When P/Rh(100) (single adatom) is calculated with transition-state theory on RPBE with r2SCAN+rVV10's prefactor (remark: the same calculation in r2SCAN+rVV10 missed its lab check on barriers), the rate per path of hopping in the easiest direction (25 °C) is 7.2e-10 s⁻¹, the rate per path of hopping in the easiest direction (100 °C) is 1.8e-05 s⁻¹, the rate per path of hopping in the easiest direction (250 °C) is 1.9 s⁻¹ and the rate per path of hopping in the easiest direction (400 °C) is 1200 s⁻¹.

We ran HSE06 on r2SCAN geometries on an O atom (bonded to 2 Ga and 2 Zn; 3.22 Å from the defect) at an O vacancy holding one H (charge +1; as H on metal; the missing O was bonded to 2 In and 1 Zn; nearest metals In at 2.1 Å, Zn at 2.5 Å, Zn at 2.6 Å, In at 2.7 Å and Zn at 3.2 Å) in amorphous In-Ga-Zn oxide (In:Ga:Zn = 2:1:2) (remark: such values missed their lab check; a learned potential made the glass) and found that its quadrupole coupling C_Q of ¹⁷O is 1.73 MHz.

We ran r2SCAN+rVV10 on rescaled r2SCAN geometries on F at a vacancy trap site in Re (rhenium) in P63/mmc (F next to 3 Re, including the vacancy's formation, F taken from F2 gas) (remark: not checked against measurements) and found that its solution energy (without zero-point energy) is 1.51 eV and its solution energy (with zero-point energy from r2SCAN) is 1.54 eV.

When N on O's site next to interstitial H in hexagonal La2O3 in P-3m1 (charge -1, spin 1/2, on the O site with 6 La at a mean 2.73 Å, about C3v symmetry, nucleus: La with 7 O at 2.33 to 2.75 Å, 5.87 Å from the atom with the most spin, mean of 3 alike) is calculated with HSE06 hybrid DFT (remark: hardly checked against measurements for such a metal; this charge is never the stable one; the orbital term is left out, and may be large; the isotropic part lacks core polarization), the principal ¹³⁹La hyperfine value (smallest in size) is 11.8 MHz, the principal ¹³⁹La hyperfine value (middle in size) is 12.3 MHz and the principal ¹³⁹La hyperfine value (largest in size) is 12.7 MHz.